First-principles data

formula  symmetry  system  functional  largest spin moment on one atom [μB]
(100) tetragonal Rb₂NiCl₅ surface  No. 107  t_film = 10.5 Å  HSE  0.985